Computed values

r²SCAN predicts that a Zn atom (bonded to 4 O; 3.48 Å from the defect) at interstitial H (charge +1; as a hydroxyl; nearest metals Zn at 2.7 Å, Zn at 2.7 Å, Zn at 2.7 Å, Zn at 3.5 Å and In at 3.8 Å) in low-density a-InGaZnO₄ model with ρ = 5.24 g·cm⁻³ (remark: not checked against measurements; a learned potential made the glass; without the cell's charged background, about 0.2 eV higher per unit of positive charge; with the core hole its sign may differ) has an initial-state ΔBE(Zn 1s) vs. the Zn mean in the defect-free film of -0.01 eV and a Zn 1s BE shift (initial state only, same atom, defective minus pristine) of 0.10 eV.
r2SCAN ΔSCF on r2SCAN+rVV10 geometries predicts that an Al atom (in C2H6Al; bonded to 2 C, and to 2 O of the surface) of reacted AlHMe2 (split into C2H6Al (on O) and H (on Si)) on amorphous SiO2 with 4.1 OH per nm² (coverage 0.69 per nm²) (remark: not checked against measurements; one small patch, and a learned potential made the glass; the surface is metastable, as it has a lower form; other products may be lower) has a core-level Al 2p3/2 binding-energy shift (relative to Al bonded to H and 2 C in gaseous AlHMe2) of -0.65 eV, an initial-state part of the Al 2p3/2 shift (relative to Al bonded to H and 2 C in gaseous AlHMe2) of 0.29 eV and a final-state (screening) part of the Al 2p3/2 shift (relative to Al bonded to H and 2 C in gaseous AlHMe2) of -0.94 eV.